Ge₃Sb₂SeTe₅ in R3m was studied in vdW-DF3-opt1, where its mean density of states in a window of roughly ±0.4 eV centred on EF equals 0.308 states/eV per atom.
VAl₅ in P6₃22 was studied in SCAN+rVV10, where its mean density of states in a window of roughly ±0.4 eV centred on EF equals 0.554 states/eV per atom.
Within LDA+SOC, MnAu in P4/mmm is found to have a mean density of states in a window of roughly ±0.4 eV centred on EF of 0.682 states/eV per atom, a maximum spin magnetic moment on a single atom of 3.716 μ_B and a max. abs. orbital moment on a single atom of 0.017 μ_B. In experiments on it, the ordered moment is 4.6 μB (CsCl type, tetragonally distorted at room temperature, for Mn, extrapolated to 0 K).
Cu₂ZnGeSe₂STe in P1 was studied in PBEsol+D3(BJ), where its mean density of states in a window of roughly ±0.4 eV centred on EF equals 0.142 states/eV per atom.
Within r2SCAN+rVV10, MoW₂Co in Ama2 is found to have a mean density of states in a window of roughly ±0.4 eV centred on EF of 0.771 states/eV per atom, a spin polarisation near the Fermi level of -20.63 %, a maximum spin magnetic moment on a single atom of 1.659 μ_B and an energy relative to the composition-weighted average of Mo₃Co and W₃Co in their Pm-3n forms of -2.581 meV per atom.
Zr4ZnAg3In4 in Imm2 was studied in PBEsol, where its mean density of states in a window of roughly ±0.4 eV centred on EF equals 0.644 states/eV per atom, its G_Hill equals 55.92 GPa, its polycrystalline Young's modulus (Hill) equals 143.3 GPa, its highest phonon frequency at q = 0 for the cell used in the calculation equals 208.4 cm^-1, its energy relative to the composition-weighted average of ZrAgIn and ZrZnIn in their P63/mmc forms equals 6.538 meV per atom and its Poisson's ratio (Hill) equals 0.281.
Ga₂Al₃S₈ in C2/m was studied in PBEsol, where its mean density of states in a window of roughly ±0.4 eV centred on EF equals 0.269 states/eV per atom, its G_Hill equals 38.22 GPa, its polycrystalline Young's modulus (Hill) equals 98.95 GPa, its Poisson's ratio (Hill) equals 0.294, its longitudinal wave speed cL in a polycrystal equals 6.283 km s⁻¹ and its shear sound speed (polycrystalline) equals 3.391 km s⁻¹.
Nb₂Se in P4/nmm was studied in LDA, where its mean density of states in a window of roughly ±0.4 eV centred on EF equals 0.593 states/eV per atom.
Within HSE06, LaY₃O in P4/mmm is found to have a mean density of states in a window of roughly ±0.4 eV centred on EF of 0.944 states/eV per atom, a G_Hill of 31.93 GPa, a polycrystalline Young's modulus (Hill) of 80.57 GPa, a highest phonon frequency at q = 0 for the cell used in the calculation of 272.7 cm^-1, a Poisson's ratio (Hill) of 0.262 and a longitudinal wave speed cL in a polycrystal of 4.262 km s⁻¹.
ScTiFe₄ in F-43m was studied in PBEsol (remark: doubtful), where its mean density of states in a window of roughly ±0.4 eV centred on EF equals 0.922 states/eV per atom, its spin polarisation near the Fermi level equals -4.08 % and its maximum spin magnetic moment on a single atom equals 1.668 μ_B.
Within MS2, Ti₆Ga₂BC in Fm-3m is found to have a mean density of states in a window of roughly ±0.4 eV centred on EF of 0.602 states/eV per atom.
LuWO4 in P2/c (at 20 GPa) was studied in PBEsol, where its mean density of states in a window of roughly ±0.4 eV centred on EF equals 0.463 states/eV per atom.
Within AM05, Y₂Ti₃MnAl₄C₂ in Fmmm (remark: not the ground state) is found to have a mean density of states in a window of roughly ±0.4 eV centred on EF of 0.642 states/eV per atom, a spin polarisation near the Fermi level of 12.91 % and a maximum spin magnetic moment on a single atom of 1.924 μ_B.
HfAg in P4/nmm was studied in r2SCAN+rVV10+SOC, where its mean density of states in a window of roughly ±0.4 eV centred on EF equals 0.487 states/eV per atom.
Ta₂MnFeRu₄ in I4/mmm was studied in PBEsol+SOC, where its mean density of states in a window of roughly ±0.4 eV centred on EF equals 0.897 states/eV per atom, its maximum spin magnetic moment on a single atom equals 3.189 μ_B and its max. abs. orbital moment on a single atom equals 0.096 μ_B.
Within r2SCAN+D3(BJ)-ATM, InB₆P₇ in Imm2 is found to have a mean density of states in a window of roughly ±0.4 eV centred on EF of 0.086 states/eV per atom.
Within PBEsol, BaSrCuO₂Se in I4/mmm is found to have a mean density of states in a window of roughly ±0.4 eV centred on EF of 0.345 states/eV per atom, a G_Hill of 39.03 GPa, a polycrystalline Young's modulus (Hill) of 98.60 GPa, a highest phonon frequency at q = 0 for the cell used in the calculation of 489.4 cm^-1, an energy relative to the composition-weighted average of Ba₂CuO₂Se and Sr₂CuO₂Se in their P4/mmm forms of 13.21 meV per atom and a Poisson's ratio (Hill) of 0.263.
Y₂AgHgGa₄Al₂ in C222 was studied in HSE06, where its mean density of states in a window of roughly ±0.4 eV centred on EF equals 0.229 states/eV per atom, its highest phonon frequency at q = 0 for the cell used in the calculation equals 299.5 cm^-1 and its energy relative to the composition-weighted average of YAgGa₂Al and YHgGa₂Al in their I-4m2 forms equals -11.99 meV per atom.
Within optB88-vdW, Mg2NbO3 in C2/m is found to have a mean density of states in a window of roughly ±0.4 eV centred on EF of 0.340 states/eV per atom.
Within PBEsol, LaScPt₂Zn in F222 is found to have a mean density of states in a window of roughly ±0.4 eV centred on EF of 0.685 states/eV per atom.
BaCd₂AgZn in Fmm2 was studied in optB86b-vdW, where its mean density of states in a window of roughly ±0.4 eV centred on EF equals 0.609 states/eV per atom.
Within LDA, NbRh₂Hg in Fmmm is found to have a mean density of states in a window of roughly ±0.4 eV centred on EF of 0.468 states/eV per atom.
Within r2SCAN, NiTa₂S₆ in P4₂/mnm is found to have a mean density of states in a window of roughly ±0.4 eV centred on EF of 0.410 states/eV per atom and a highest phonon frequency at q = 0 for the cell used in the calculation of 443.4 cm^-1.
Within r2SCAN+D3(BJ)-ATM, SrTaP2O8 in C2/m (on the lattice of SrVP2O8) is found to have a mean density of states in a window of roughly ±0.4 eV centred on EF of 0.334 states/eV per atom.